First-principles data

gaseous Cu(NH2)(acac), name: (acetylacetonato)(amido)copper | G0W0@ωB97X-D3(BJ)//ωB97X-D3(BJ) (remark: not checked against measurements) | binding energy of occupied level 31 (counted from the highest, with levels of like energy grouped) 15.9 eV | binding energy of occupied level 32 (counted from the highest, with levels of like energy grouped) 16.2 eV | binding energy of occupied level 33 (counted from the highest, with levels of like energy grouped) 16.4 eV | binding energy of occupied level 34 (counted from the highest, with levels of like energy grouped) 16.6 eV | binding energy of occupied level 35 (counted from the highest, with levels of like energy grouped) 17.8 eV | binding energy of occupied level 36 (counted from the highest, with levels of like energy grouped) 19.3 eV